Computed values

Crystal, System, Method, Remark, Adsorption energy before reaction (negative if bound) [eV], Reaction energy (from the separated reactants to the product) [eV]
Cl-terminated Si(001)-2×1 (except at the reaction site), "reaction GeH3Cl(g) → GeH3* + Cl* (dissociative adsorption) at the two atoms of one dimer (bare Si and bare Si), A_cell = 2.36 nm²", rev-vdW-DF2//r2SCAN+rVV10, not checked against measurements, -0.89, -2.62